[DFT (r2SCAN)] missing O atom near the interface of a Si4O5N2 film on Si(001), d = 0.3 Å from interface 1 into a-Si4O5N2, local coordination 2 × Si (remark: one site in one model; shallow levels aren't counted): thermodynamically stable charge state across the entire band gap of Si = 0.00 e
[hybrid DFT (HSE06)] a regular Si-Si bond with added S near the interface of nitrided SiO2 on Si(001), 1.2 Å into the Si from interface 1 (remark: one site in one model; shallow levels aren't counted): thermodynamically stable charge state across the entire band gap of Si = 0.00 e
[hybrid DFT (HSE06)] missing O atom near the interface of a HfO2 film on Si(001), 0.3 Å into the amorphous HfO2 from interface 1, the upper (001) face of Si against HfO2 (remark: one site in one model; shallow levels aren't counted; the defect moves or rebonds away from this site; a nearby site is lower): thermodynamically stable charge state across the entire band gap of Si = 0.00 e
[HISS] O vacancy near the interface of a HfO2 and SiO2 bilayer on Si(001), HfO2 outermost, site bound to 3 Hf in a-HfO2, 4.5 Å away from interface 2, the first between SiO2 and HfO2 (remark: one site in one model; shallow levels aren't counted; a lower structure may be missing): thermodynamically stable charge state across the entire band gap of Si = 2 e